Computed values

* hydroxylated rutile SnO2(110) with 4.7 terminal and 4.7 bridging OH groups per nm², reaction O-H* + (O)2Sn(NMe2)2* → (O)3Sn(NMe2)* + HNMe2 (later ligand exchange; following O-H* + Sn(NMe2)4 → O-Sn(NMe2)3* + HNMe2 and then O-H* + O-Sn(NMe2)3* → (O)2Sn(NMe2)2* + HNMe2; the grafted Sn is bonded to two O of the surface), 1.29 nm² cell: RPBE//r2SCAN+rVV10 (remark: r2SCAN+rVV10 missed its lab check on barriers; no saddle was found; sensitive to the slab's thickness; the proton has already passed before the step; the starting fragment isn't quite the equation's) activation barrier 1.03 eV
* low-cristobalite SiO2(101) carrying 4.9 single silanol (≡Si–OH) sites per nm², etch step (*O)SiF3 + CF4(g) → *OCF3 + SiF4(g) (CF4 breaking the last Si-O back bond; once the site has reacted with 2 HF), 1.63 nm² cell: HSE06-D3(BJ)//r2SCAN+rVV10 with a ωB97M-V cluster correction (remark: r2SCAN+rVV10 missed its lab check on barriers) activation barrier (from the adsorbed state) 3.12 eV, transition-state energy (relative to the separated reactants) 2.94 eV, reverse barrier (from the adsorbed products) 3.04 eV, overall barrier (largest rise from any state to a later one, desorption included) 3.12 eV
* H-passivated Si(100)-2×1 with each dimer atom bonded to one H, reaction Si-H* + butanal → Si-(butanal·H)*, 1.18 nm² cell: rev-vdW-DF2//r2SCAN+rVV10 (remark: r2SCAN+rVV10 missed its lab check on barriers) activation barrier (from the adsorbed state) 1.07 eV, transition-state energy (relative to the separated reactants) 0.73 eV
* clean Cu(111), reaction Mo(NtBu)2(NMe2)2 → Mo(NtBu)(NMe2)2* + NtBu* (Mo(NtBu)2(NMe2)2 = bis(tert-butylimido)bis(dimethylamido)molybdenum), 1.48 nm² cell: r2SCAN+rVV10 (remark: this method missed its lab check on barriers) activation barrier (from the adsorbed state) 1.16 eV, transition-state energy (relative to the separated reactants) -0.81 eV
* amorphous Al2O3 surface with an OH density of 7.2 nm⁻², reaction imidazole → N2C3H3* + H* (by N-H scission), 1.11 nm² cell: r2SCAN+rVV10 (remark: this method missed its lab check on barriers; one patch of a glass that a learned potential made; the slab has a lower form) activation barrier (from the adsorbed state) 1.75 eV, transition-state energy (relative to the separated reactants) 0.20 eV
* H-covered Si(001)-2×1, with one C atom just under the site, reaction SiCl2(g) + H* → SiHCl2* (insertion in a surface bond) at a surface Si atom, 2.36 nm² cell: r2SCAN+rVV10 (remark: not checked against measurements) activation barrier (from the adsorbed state) 0.40 eV, transition-state energy (relative to the separated reactants) -0.16 eV, reverse barrier 1.77 eV, overall barrier (largest rise from any state to a later one) 0.40 eV
* amorphous Ta2O5 surface with an OH density of 4.7 nm⁻², reaction C5H13O3Si* + H2O → C5H14O3Si + OH* at a full inhibitor layer of trimethoxy(propyl)silane (bound by Si(nPr)(OMe)3 + H* → SiC5H13O2* + CH4O; 1.6 per nm²), 1.27 nm² cell: optB88-vdW//r2SCAN+rVV10 (remark: r2SCAN+rVV10 missed its lab check on layers' densities and losses; one patch of a glass that a learned potential made; the slab has a lower form) activation barrier (from the adsorbed state) 1.10 eV, transition-state energy (relative to the separated reactants) 0.56 eV, reaction energy (from the separated reactants to the adsorbed products) -0.01 eV, reaction energy (from the separated reactants to the separated products) 1.70 eV, desorption energy of the gaseous product 1.71 eV
* Ge (001) (2x1, otherwise H-covered, dimer partner of first atom: 1 B), reaction Cl* + H* → HCl(g) (recombinative desorption) at neighbouring atoms of two dimers in one row (Ge-Cl and Ge-H), no H on B, 2.56 nm² cell: RPBE//r2SCAN+rVV10 (remark: r2SCAN+rVV10 missed its lab check on barriers; no saddle was found) activation barrier 1.51 eV
* clean GaAs(111)B-2×2, reaction Ga(CH3)3(g) → Ga(CH3)2* + CH3* (dissociative adsorption) at two atoms of one trimer (bare As and bare As), 1.66 nm² cell: HSE06-D3(BJ)//r2SCAN+rVV10 (remark: r2SCAN+rVV10 missed its lab check on barriers) activation barrier (from the adsorbed state) 1.49 eV, transition-state energy (relative to the separated reactants) 0.78 eV, overall barrier (largest rise from any state to a later one) 1.49 eV
* H-passivated Ge(111), reaction Si2H6(g) + H* → SiH3* + SiH4(g) (exchange with a surface group; the molecule's Si atom gives one of its own H atoms to the leaving group, and takes the surface's) at a surface Ge atom, 1.25 nm² cell: rev-vdW-DF2//r2SCAN+rVV10 (remark: not checked against measurements; a higher saddle may lie on the way) activation barrier (from the adsorbed state) 1.61 eV, transition-state energy (relative to the separated reactants) 1.41 eV, reverse barrier (from the adsorbed products) 2.00 eV, overall barrier (largest rise from any state to a later one, desorption included) 1.61 eV
* amorphous Si3N4, surface groups: 4.3 NH2/nm² + 4.3 NH/nm², reaction N-H* + HfCp2Cl2 → N-Hf(C5H5)2Cl* + HCl (HfCp2Cl2 = dichlorobis(cyclopentadienyl)hafnium), 1.16 nm² cell: HSE06-D3(BJ)//r2SCAN+rVV10 (remark: r2SCAN+rVV10 missed its lab check on barriers; its edge-sharing tetrahedra may be unusually reactive; one patch of a glass that a learned potential made; the adsorbed and transition states count from slightly different forms of the surface; the slab has a lower form) activation barrier (from the adsorbed state) 0.92 eV
* otherwise H-covered Si(110), reaction SiH2CH3* + H* → SiH2* + CH4(g) (elimination from an adsorbed fragment; the group's CH3 leaves with the other site's H) at two bonded surface atoms (Ge-SiH2CH3 and Ge-H), 1.25 nm² cell: rev-vdW-DF2//r2SCAN+rVV10 (remark: not checked against measurements) activation barrier (from the start of the path) 2.37 eV